Calculated properties

Formula, Space group, System, Theory, Result
InB3P4, P-4m2, -, MS2, density of electronic states g(E) within roughly 0.4 eV on either side of the Fermi level 0.054 states/eV per atom
Y4PtAl3, Pmm2, "substitutional copper on the platinum site (CuPt), site fraction 1/4", GGA-PBEsol, density of electronic states g(E) within roughly 0.4 eV on either side of the Fermi level 0.876 states/eV per atom
Zn25Cd2, P1, middle pair, GGA-PBEsol, density of electronic states g(E) within roughly 0.4 eV on either side of the Fermi level 0.209 states/eV per atom
Sc8Ag4ZnCd3, Fmm2, -, GGA-PBEsol, density of electronic states g(E) within roughly 0.4 eV on either side of the Fermi level 1.007 states/eV per atom; enthalpy of mixing ΔH_mix from the Pmma end members Sc2AgZn and Sc2AgCd 6.281 meV/atom
Zr5Sn3C, P63/mcm, "substitutional indium on the tin site (InSn), site fraction 1/12", r²SCAN, density of electronic states g(E) within roughly 0.4 eV on either side of the Fermi level 0.535 states/eV per atom
Zn3GeSb4, I-42m, "neutral carbon interstitial (C_i), 32-atom supercell", GGA-PBEsol, density of electronic states g(E) within roughly 0.4 eV on either side of the Fermi level 0.336 states/eV per atom
Mo6C5, C2/m, -, GGA-PBEsol, density of electronic states g(E) within roughly 0.4 eV on either side of the Fermi level 0.585 states/eV per atom
Ti3Sn, Pm-3m, "Be substituting for Sn, 1 in 8", TM, density of electronic states g(E) within roughly 0.4 eV on either side of the Fermi level 1.408 states/eV per atom